Computed values

Task: estimate the r2SCAN+rVV10 result for the 121Sb Mössbauer spectrum of In4SbS8 in Cm.
Answer: isomer shift against InSb (Sb) -3.26 mm/s, quadrupole coupling (Sb) 8.21 mm/s, field gradient Vzz (Sb) -18.7 ×10²¹ V/m² and field gradient's asymmetry (Sb) 0.15

Q: What does DFT-r2SCAN give for LiTbGe in P-62m (remark: metallic, and in good metals electrons carry most of the heat)?
A: The bulk over shear modulus is 1.26, the longitudinal sound speed is 4.53 km/s, the transverse sound speed is 2.81 km/s, the mean sound speed is 3.10 km/s, the Debye temperature is 337 K and the minimum lattice thermal conductivity is 0.75 W/(m K).

Q: What does DFT-r2SCAN give for CrAsTe in Pca21?
A: The elastic constant (C44) is 47.9 GPa, the elastic constant (C55) is 48.7 GPa and the elastic constant (C66) is 47.5 GPa.

Task: estimate the r2SCAN+rVV10 result for the 119Sn Mössbauer parameters of SnGa₂HgCl₈ in R3̄m, #166.
Answer: isomer shift against CaSnO3 or SnO2 (Sn) 4.34 mm/s, quadrupole splitting (Sn) 0.49 mm/s, field gradient Vzz (Sn) -5.87 ×10²¹ V/m² and field gradient's asymmetry (Sn) 0.00

Task: estimate the DFT-r2SCAN result for ZnAu₁₂Ag₃ in P4/mmm, #123.
Answer: colour CIELAB (L*) 89, colour CIELAB (a*) 6, colour CIELAB (b*) 31 and colour CIELAB (C*) 32

Task: estimate the DFT-r2SCAN result for In₃RhMg in Cmcm, #63.
Answer: energy of formation -0.24 eV per atom

Task: estimate the r2SCAN shifted to the HSE06 gap+SOC result for InGeTe3 in P-31m.
Answer: calculated onset above band gap 0.58 eV, onset of direct absorption at 10 per μm 1.76 eV, direct absorption at 589 nm 26 per μm and efficiency of an ideal solar cell 0.5 μm thick by direct absorption 16.4 %

Q: What does DFT-r2SCAN give for PtRh₂Fe in P4/mmm, #123?
A: The electrons per atom (filled shells, Fe 3d) is 6.4, the band centre from the Fermi level (filled shells, Fe 3d) is -3.71 eV, the electrons per atom (filled shells, Rh 4d) is 8.3, the band centre from the Fermi level (filled shells, Rh 4d) is -2.73 eV, the electrons per atom (filled shells, Pt 5d) is 8.9 and the band centre from the Fermi level (filled shells, Pt 5d) is -3.87 eV.

Task: estimate the r2SCAN+rVV10 result for Ga₂MgBr₂Cl₆ in P3̄, #147.
Answer: volume 31.5 Å³ per atom

Task: estimate the r2SCAN shifted to the HSE06 gap result for tetragonal tungsten bronze Ta₅LaK₂O₁₅.
Answer: refractive index at 589 nm (across c) 2.12 and refractive index at 589 nm (along c) 2.15

Task: estimate the DFT-r2SCAN result for PtRh₅V₂ in Amm2, #38.
Answer: mean Bader charge (V) 1.31 e, mean Bader charge (Rh) -0.37 e and mean Bader charge (Pt) -0.77 e

Task: estimate the r2SCAN+rVV10 result for SbPO₄ in Pnma, #62.
Answer: electron density of states mass 3.0 m_e, effective density of conduction states at 300 K 1.3e+20 per cm³, distance to the next conduction band 0.00 eV, hole mass 0.86 m_e, hole density of states mass 2.1 m_e and effective density of valence states at 300 K 7.6e+19 per cm³

Q: What does DFT-r2SCAN give for AgIr₂Y₃ in P4/mmm, #123?
A: The sizes of spin moments (with spin-orbit coupling, Ir) is 0.25 μB.

Q: What does DFT-r2SCAN give for CoFe₂Si in Immm, #71?
A: The log moment slope with log volume is 0.72 and the hydrostatic bulk modulus is 196 GPa.

Q: What does r2SCAN+rVV10 give for PtTe₂Br in C2/m, #12?
A: The states at Fermi level with spin-orbit coupling is 0.41 per eV per atom.

Q: What does DFT-r2SCAN give for Ca₂Li₂Si₂O₇ in P6₁22, #178?
A: The field gradient Vzz (Li) is 0.111 ×10²¹ V/m², the field gradient's asymmetry (Li) is 0.92, the quadrupole coupling size (Li) is 0.107 MHz, the highest NQR line (Li) is 0.061 MHz, the field gradient Vzz (Si) is 3.78 ×10²¹ V/m² and the field gradient's asymmetry (Si) is 0.25.

Task: estimate the DFT-r2SCAN result for Au₄Ca₅Ge in P4/mmm, #123.
Answer: states at the Fermi level 0.56 per eV per atom

Q: What does r2SCAN+U give for Ru₂CoCsO₈ in R3̄, #148?
A: The net moment is 0.00 μB per atom.

Task: estimate the DFT-r2SCAN result for AlPt₅ in C2/m, #12.
Answer: states at the Fermi level per eV per atom of its element (Pt 5d) 0.89 and states at the Fermi level per eV per atom of its element (Al 3p) 0.13

Q: What does DFT-r2SCAN give for Al₃GaPd₄La₂ in P4̄m2, #115?
A: The interband ε2 (0.5 eV) is 96, the interband ε2 (0.75 eV) is 55, the interband ε2 (1 eV) is 38, the interband ε2 (1.25 eV) is 26, the interband ε2 (1.5 eV) is 18 and the interband ε2 (2 eV) is 11.

Q: What does r2SCAN+rVV10 give for C10H13ClN2O4S in C2/m?
A: The nearest neighbours (O–S) is 1.45 Å and the nearest neighbours (C–Cl) is 1.73 Å.

Q: What does DFT-r2SCAN give for SnCo₂La₂Si in P4mm, #99?
A: The reflectance (450 nm) is 43 %, the reflectance (550 nm) is 43 %, the reflectance (633 nm) is 43 % and the reflectance (650 nm) is 44 %.

Task: estimate the DFT-r2SCAN result for Mn9Co7 in Pm-3m.
Answer: wavelength (dip in reflectance) 650 nm and reflectance (dip in reflectance) 48 %

Task: estimate the DFT-r2SCAN result for Hf3Au4Si2 in P-62m.
Answer: energy of formation -0.57 eV per atom